Simulation summary

Formula & Symmetry & Case & lab value & Theory & Remark & E$_f$ [eV atom⁻¹] \\
\hline
rock-salt cadmium(II) telluride & Fm-3m & - & CdTe (F-43m): formation enthalpy = -23.5 kcal/mol (298 K) & PBE & - & -0.28 \\
PbHgS2 & R3m & - & - & r²SCAN+D3(BJ) & doubtful: it includes the strain energy of another functional's geometry & -0.40 \\
ZrTiSn2S4Se4 & P3m1 & - & - & PET-OMat-S (machine-learned potential) & doubtful: it includes the strain energy of another functional's geometry & -0.83 \\
Mn$_2$OS & P-4m2 & - & - & RPBE & doubtful: it includes the strain energy of another functional's geometry & -1.07 \\
LiHg$_5$O$_3$F$_5$ & R3m & - & - & SevenNet-0 (machine-learned potential) & - & -1.10 \\
Ga2InN3 & P-3m1 & - & - & PET-OMat-S (machine-learned potential) & - & 0.11 \\
Ga$_2$Al$_2$NAs$_3$ & Cm & - & - & PBE+D3(BJ) & - & -0.35 \\
CaAlGaSe$_4$ & I-4 & - & - & PBEsol & - & -1.04 \\
MnVAs2 & P-3m1 & - & - & LDA & doubtful: it includes the strain energy of another functional's geometry & -0.28 \\
YbMg$_2$Sb$_2$ & P-3m1 & - & - & PET-OMat-S (machine-learned potential) & doubtful: it relaxed to a cell whose proportions differ from the given one's by over 8% & -0.53 \\
NbSiC$_2$ & P3m1 & P3m1 configuration, 12% heteroatomic pairs & - & optB88-vdW & doubtful: it includes the strain energy of another functional's geometry & -0.07 \\
HfGeSi4N8 & F-43m & - & - & PET-MAD-S 1.6+D3(BJ) (machine-learned potential) & - & -1.05 \\
Ru$_2$GeO & P-6m2 & - & - & LDA & doubtful: it includes the strain energy of another functional's geometry & -0.14 \\
Te4Se5 & P1 & P1 order with 44% unlike pairs & - & PET-OMAD-S (machine-learned potential) & - & 0.01 \\
WZrN$_2$ & Pmma & - & - & PET-OMat-S (machine-learned potential) & - & -0.82 \\
Sn$_2$GePb & P-4m2 & - & - & PBEsol & - & 0.14 \\
Ba$_3$MnIrO$_6$ & R-3c & - & - & PBE+U & - & -2.43 \\
ordered InP$_{0.25}$As$_{0.5}$Sb$_{0.25}$ & Pmm2 & - & - & r²SCAN+rVV10 & doubtful: it includes the strain energy of another functional's geometry & -0.29 \\
Ca$_5$Sm$_2$Fe$_4$Sn$_{13}$ & P4/m & - & - & PBE & - & -0.38 \\
AlTaO4 & Pbcn & - & - & PBE & - & -2.93 \\
Ca$_3$SiTe & P-6m2 & - & - & PET-OMat-S (machine-learned potential) & - & -0.76 \\
Pt2SiGe & Pmc21 & - & - & r2SCAN & doubtful: it includes the strain energy of another functional's geometry & -0.56 \\
IrO2 & P42/mnm & - & formation enthalpy = -57.4 kcal/mol (298 K) & optB88-vdW & - & -1.17 \\
ZnSnO$_2$ & P4mm & - & - & rev-vdW-DF2 & - & -1.27 \\
Cd$_2$InGaO$_5$ & P6$_3$/mmc & - & - & PBE & - & -1.37 \\
GeGa$_2$Sb$_2$S$_7$ & P3m1 & - & - & SevenNet-0 (machine-learned potential) & doubtful: it includes the strain energy of another functional's geometry & -0.29 \\
Ti2SSe3 & P3m1 & - & - & LDA & doubtful: it includes the strain energy of another functional's geometry & -1.23 \\
boron thiophosphate (BPS$_4$) & I222 & - & - & MACE-MPA-0 (machine-learned potential) & doubtful: it includes the strain energy of another functional's geometry & -0.27 \\
NbPbC$_2$ & P-3m1 & - & - & PET-OMAD-S (machine-learned potential) & - & 0.77 \\
Hg3Zn3Ga2 & Amm2 & - & - & MACE-MPA-0 (machine-learned potential) & - & 0.11 \\
ordered CdS$_{0.125}$Te$_{0.875}$ & Pmmm & - & - & optB88-vdW & - & -0.32 \\
LaScAlN3 & I4mm & - & - & PET-OMat-S (machine-learned potential) & - & -1.21 \\